We ran r2SCAN+rVV10 on a free-standing (110) film of 8 cation layers cut from polar orthorhombic (Pca21) Hf0.5Zr0.5O2 (polar axis c, Hf and Zr in alternate planes, at -1.5% biaxial strain, bare) (remark: not checked against measurements) and found that its in-plane stress along the cell's 4.99 Å edge (of the equally strained bulk crystal, positive if tensile) is -6.63 GPa, its in-plane stress perpendicular to the cell's 4.99 Å edge (of the equally strained bulk crystal, positive if tensile) is -7.35 GPa, its in-plane shear stress magnitude along the cell's 4.99 Å edge (of the equally strained bulk crystal) is 0.02 GPa, its surface stress along the cell's 4.99 Å edge (positive if tensile) is -2.88 N/m, its surface stress perpendicular to the cell's 4.99 Å edge (positive if tensile) is 0.89 N/m and its magnitude of the shear surface stress along the cell's 4.99 Å edge is 0.02 N/m.